chalcopyrite CdGeAs2 (space group I-42d), Ga substituting for Ge, 1 in 8 / r²SCAN / a-axis lattice constant 5.959 Å / c 11.37 Å / average distance from the dopant site to its 4 nearest neighbors 2.449 Å / change in cell volume per atom -0.061 %